{"compound": "monoclinic Ga2Sn2O7", "space_group": "No. 14", "method": "r2SCAN+rVV10", "volume per atom [Å3/atom]": 13.4}